compound; symmetry; method; Debye temperature from elastic constants [K]
tetragonal Al1 Pd1 Pt2; P4/mmm; MACE-MPA-0 (machine-learned potential); 308.8
orthorhombic P1 S2 Sc4 Te1; Imma; PET-MAD-S 1.6 (machine-learned potential); 421.3
monoclinic Co1 Pt2 Si3; P2_1/m; PET-OMat-S (machine-learned potential); 347.1
monoclinic As2 Ba1 P1; C2/m; GGA-PBEsol; 239.1
orthorhombic As2 Ga1 In4 Sb3; Imm2; PET-OMat-S (machine-learned potential); 208.7
monoclinic Au1 S3 Sr1 Y1; P2_1/m; PET-OMAD-S (machine-learned potential); 234.9
orthorhombic Al5 Cu2 Ni2 Ru1; Amm2; r²SCAN; 507.7
orthorhombic Nb1 Ta1 W3; Fmm2; GGA-PBEsol; 331.1
orthorhombic F8 La1 Sr2; Immm; GGA-PBEsol; 362.4
rhombohedral Be1 S3 Se1 Zn3; R3m; HSE06; 381.0
orthorhombic Al2 Ga1 P1 Sb2; Imm2; HSE06; 335.2
triclinic Ba4 Cu4 S1 Se4 Te1; P-1; PET-OMat-S+D3(BJ) (machine-learned potential); 207.6
orthorhombic As1 Bi2 In4 P1; Amm2; PET-OMAD-S (machine-learned potential); 170.6
tetragonal Be1 Te2 Zn1; I-42d; GGA-PBEsol; 270.9
triclinic Ru1 Zr4; P-1; r²SCAN; 309.6
orthorhombic Cu2 Ge1 S1 Te2; Imm2; GGA-PBEsol; 236.2
orthorhombic Co1 Cu1 Mg1 O3; Pmn2_1; PET-OMat-S (machine-learned potential); 454.7
Li4CaSb2; R-3m; GGA-PBEsol; 335.9
monoclinic S2 Si1 Te3 Y6; C2/m; GGA-PBEsol; 323.7
orthorhombic Co7 Cu3; Amm2; EAM (force field); 397.9
monoclinic Br6 K1 Rb5; Cm; HSE06; 135.2
orthorhombic N4 Nb1 Ta1 Zn1; Imma; MACE-MPA-0 (machine-learned potential); 485.5
triclinic Co1 Ni3 Pt4; P1; SevenNet-l3i5 (machine-learned potential); 296.2
tetragonal Bi1 La2 Sb3 Y2; I4/mmm; MACE-MPA-0 (machine-learned potential); 226.6